DFT results

## rutile TiO2 with 4 F for O and 1 Ti vacancy in 8 formula units, lowest arrangement found, stress-free, space group C2/m, the ideal rutile cell's axes a ≤ b, single domain at 0 K and fixed strain
LDA results
remark: the same calculation in r2SCAN+rVV10 missed its lab check; undoped rutile TiO2 comes out much too soft
lowest principal static permittivity: 47.8
middle principal static permittivity: 57.4
highest principal static permittivity: 88.5